Calculated properties

Task: estimate the rigid-ion Morse (force field) result for Mg6ZnO7 (I4/mmm) (+2.4% equibiaxial strain in (110)).
Answer: E(ε) − E(0) 9.972 meV atom⁻¹ and mean biaxial stress (tension positive) 6.606 GPa

Task: estimate the SevenNet-l3i5 (machine-learned potential) result for Ni8B3C (P422).
Answer: frequency of the lowest Γ-point optical mode (negative values denote imaginary frequencies) -335.4 cm⁻¹

Q: What does r²SCAN give for B19 TiPd (Pmma) (under +1.12% shear between [001] and [100])?
A: The calculated bandgap energy is 0.0 eV.

Q: What does r2SCAN+D4 give for Cd4S3Se (Pmm2)?
A: The static dielectric constant is 9.

Task: estimate the EV93 result for Mg3HgS4 (P-43m).
Answer: hole effective mass (harmonic mean over directions) 0.658 m_0

Task: estimate the r2SCANh+SOC result for ordered Cd0.2Zn0.8Se0.8Te0.2 (R3m) (under 1.5 GPa pressure).
Answer: calculated minimum direct band gap 0.506 eV

Q: What does evGW0@PBEsol give for lithium potassium tungstate (KLiWO4) (I-4)?
A: The calculated minimum direct band gap is 7.476 eV.

Q: What does MACE-MPA-0 (machine-learned potential) give for ordered KRbSe0.5Te0.5 (R3m)?
A: The formation energy per atom is -1.1 eV/atom.

Q: What does r²SCAN give for Ga4CO4 (I-4) (+0.5% uniaxial strain along [110])?
A: The V/N is 13 A^3/atom.

Q: What does rVV10 give for HgNO2 (P21/c) (remark: without LO-TO splitting)?
A: The highest phonon wavenumber at q = 0 (without LO–TO splitting) is 1309 cm⁻¹.

Q: What does r²SCAN give for NbCu2Zn3 (P4/mmm)?
A: The phonon contribution to the basal-plane electrical resistivity at 300 K is 9.544 μΩ·cm, the 300 K lattice-scattering resistivity along c is 15.67 μΩ·cm, the electron-phonon coupling strength λ is 0.397 and the electron MFP at 300 K is 9.612 nm.

Q: What does HSE give for Cu2HgPbS4 (I-42m) (-1% equibiaxial strain in (001))?
A: The E(ε) − E(0) is 1.046 meV atom⁻¹ and the mean biaxial stress (tension positive) is -0.723 GPa.